Simulation summary

## wurtzite ZnO (P63mc), N on O's site next to a vacancy of Zn, charge 0, spin 1/2, about C1 symmetry, nucleus: Zn with 4 O at 1.93 to 2.07 Å, 2.9 Å from the atom with the most spin
PBEsol on HSE06 geometries results
remark: this charge is never the stable one; the isotropic part lacks core polarization
isotropic ⁶⁷Zn hyperfine coupling a: 3.32 MHz
axial ⁶⁷Zn hyperfine coupling b (A∥ = a + 2b): 0.73 MHz

## InGaZnO4 (P2/m), Hf on In's site next to a vacancy of Ga, Ga and Zn ordered in rows, charge -1, spin 1/2, on the In site with 6 O at a mean 2.19 Å, about C1 symmetry, nucleus: Zn with 4 O at 1.95 to 2.00 Å, 1.96 Å from the atom with the most spin, the higher in isotropic coupling's size of 2 such
PBEsol on HSE06 geometries results
remark: the isotropic part lacks core polarization
isotropic ⁶⁷Zn hyperfine coupling a: -15.9 MHz
axial ⁶⁷Zn hyperfine coupling b (A∥ = a + 2b): -2.49 MHz

## silicon, Cu_i-Zn_Si complex, charge +1, spin 1, about C3v symmetry, nucleus: Zn with 4 Si at 2.27 to 2.56 Å and 1 Cu at 2.34 Å, part of the defect, 2.55 Å from the atom with the most spin
r2SCAN on HSE06 geometries results
remark: the ground state is unsure; probably depends on the cell's size; rough, as it's sensitive to the k-mesh; the isotropic part lacks core polarization
isotropic ⁶⁷Zn hyperfine coupling a: -4.68 MHz
axial ⁶⁷Zn hyperfine coupling b (A∥ = a + 2b): -2.99 MHz